First-principles data

VWMo₂Si₈ (P4/mmm) | r2SCAN | density: 6.838 g/cm³ | mean distance to the nearest neighbour: 2.564 Å | lattice constant a: 3.183 Å | lattice constant c: 15.61 Å | mean distance from the V site to its 10 nearest neighbours: 2.566 Å
Sn₃SeS₅ (R3) | r2SCAN+D3(BJ) | density: 4.657 g/cm³ | mean distance to the nearest neighbour: 2.581 Å | lattice constant a: 6.384 Å | lattice constant c: 18.05 Å | mean distance from the Sn site to its 6 nearest neighbours: 2.593 Å
LiScNiSn (F-43m) | PBEsol | density: 6.251 g/cm³ | mean distance to the nearest neighbour: 2.704 Å | lattice constant a: 6.246 Å | mean distance from the Sn site to its 8 nearest neighbours: 2.704 Å
strontium thiogallate (I422) | HSE06 | density: 3.522 g/cm³ | mean distance to the nearest neighbour: 2.415 Å | lattice constant a: 7.479 Å | lattice constant c: 5.990 Å | mean distance from Ga to its 4 nearest neighbours: 2.289 Å
Cd2PbS2Te (Imm2) | HSE06 | density: 5.628 g/cm³ | mean distance to the nearest neighbour: 2.655 Å | lattice constant a: 4.303 Å | lattice constant b: 14.86 Å | lattice constant c: 5.755 Å | mean distance from the Pb site to its 4 nearest neighbours: 2.989 Å
Ta₂V₄C₃ (P3m1) | r2SCAN | density: 9.362 g/cm³ | mean distance to the nearest neighbour: 2.066 Å | lattice constant a: 2.973 Å | lattice constant c: 13.95 Å | mean distance from the V site to its 3 nearest neighbours: 2.037 Å
CsLi₂Cl₂I (P2₁/m) | r2SCAN | density: 3.007 g/cm³ | mean distance to the nearest neighbour: 2.569 Å | lattice constant a: 7.654 Å | lattice constant b: 6.045 Å | lattice constant c: 8.580 Å | β of the conventional cell: 106.6 °
Hf4NbVC6 (C2/m) | r2SCAN | density: 11.02 g/cm³ | mean distance to the nearest neighbour: 2.243 Å | lattice constant a: 16.66 Å | lattice constant b: 3.210 Å | lattice constant c: 5.556 Å | β of the conventional cell: 109.4 °
NbCo2Zn (Fm-3m), -1.2% biaxial strain in the (001) plane | r2SCAN | density: 9.079 g/cm³ | mean distance to the nearest neighbour: 2.541 Å | shortest distance from Zn to its first shell of neighbours: 2.541 Å | longest distance from Zn to its first shell of neighbours: 2.541 Å | strain normal to the (001) plane: 1.547 %
P2Se3 (P-3m1) | r2SCAN+D3(BJ) | density: 4.737 g/cm³ | mean distance to the nearest neighbour: 2.546 Å | lattice constant a: 3.612 Å | lattice constant c: 9.275 Å | mean distance from the P site to its 6 nearest neighbours: 2.591 Å
AsPTe₃ (P2/m) | r2SCAN+D3(BJ) | density: 5.987 g/cm³ | mean distance to the nearest neighbour: 2.782 Å | lattice constant a: 6.893 Å | lattice constant b: 3.966 Å | lattice constant c: 10.18 Å | β of the conventional cell: 102.9 °
K₅H₄F (Immm) | r2SCAN | density: 1.680 g/cm³ | mean distance to the nearest neighbour: 2.751 Å | lattice constant a: 3.937 Å | lattice constant b: 5.562 Å | lattice constant c: 19.73 Å | mean distance from the F site to its 6 nearest neighbours: 2.727 Å
YAuTe₂ (R3̄m) | PBEsol | density: 6.218 g/cm³ | mean distance to the nearest neighbour: 2.686 Å | lattice constant a: 4.460 Å | lattice constant c: 25.17 Å | mean distance from the Te site to its first shell of neighbours: 2.566 Å
Mg6ZnS2Se5 (R3m) | r2SCAN | density: 3.217 g/cm³ | mean distance to the nearest neighbour: 2.495 Å | lattice constant a: 4.116 Å | lattice constant c: 70.75 Å | mean distance from the Mg site to its 4 nearest neighbours: 2.529 Å
BaFeO₃ (Pm3̄m), under biaxial strain of -2.25% in the (001) plane | PBEsol | density: 7.012 g/cm³ | mean distance to the nearest neighbour: 2.072 Å | shortest distance from O to its first shell of neighbours: 1.899 Å | longest distance from O to its first shell of neighbours: 1.981 Å | strain normal to the (001) plane: 1.976 %; vs lab value: unstrained BaFeO3 (perovskite type): density = 6.303 g/cm³ (X-ray cell volume)
Sc₂NS (R3̄m) | r2SCAN | density: 3.942 g/cm³ | mean distance to the nearest neighbour: 2.359 Å | mean distance from S to its 6 nearest neighbours: 2.600 Å
MnRh₄ (I4/m) | r2SCAN (remark: not the ground state) | density: 11.25 g/cm³ | mean distance to the nearest neighbour: 2.667 Å | lattice constant a: 6.000 Å | lattice constant c: 3.825 Å | mean distance from the Mn site to its 12 nearest neighbours: 2.693 Å
ZrAuGa (F4̄3m) | r2SCAN | density: 9.674 g/cm³ | mean distance to the nearest neighbour: 2.712 Å | lattice constant a: 6.264 Å | mean distance from the Zr site to its 4 nearest neighbours: 2.712 Å
ZrZn₇ (Fm3̄m) | r2SCAN | density: 7.166 g/cm³ | mean distance to the nearest neighbour: 2.822 Å | lattice constant a: 7.983 Å | mean distance from the Zn site to its 12 nearest neighbours: 2.822 Å
InAl₂P₂As (I4̄m2) | r2SCAN | density: 3.695 g/cm³ | mean distance to the nearest neighbour: 2.425 Å | lattice constant a: 4.013 Å | lattice constant c: 17.06 Å | mean distance from the In site to its 4 nearest neighbours: 2.537 Å
Cd2HgBe2Se5 (R3m) | HSE06 | density: 5.789 g/cm³ | mean distance to the nearest neighbour: 2.402 Å | lattice constant a: 4.036 Å | lattice constant c: 51.13 Å | mean distance from the Se site to its first shell of neighbours: 2.468 Å
Ca₂Li₂HfSe₅ (C2/m) | HSE06 | density: 4.877 g/cm³ | mean distance to the nearest neighbour: 2.640 Å | lattice constant a: 13.53 Å | lattice constant b: 3.929 Å | lattice constant c: 10.13 Å | β of the conventional cell: 122.5 °
LaMgAg2In2 (P-3m1) | r2SCAN | density: 7.060 g/cm³ | mean distance to the nearest neighbour: 2.902 Å | lattice constant a: 4.715 Å | lattice constant c: 7.436 Å | mean distance from the La site to its 14 nearest neighbours: 3.543 Å
Sc₂NaCuO₄ (R3̄m), superlattice, 1/1 stacking | HSE06 | density: 3.689 g/cm³ | mean distance to the nearest neighbour: 2.007 Å | lattice constant a: 3.225 Å | lattice constant c: 36.05 Å | mean distance from Cu to its 2 nearest neighbours: 1.837 Å | mean distance from Na to its 2 nearest neighbours: 2.102 Å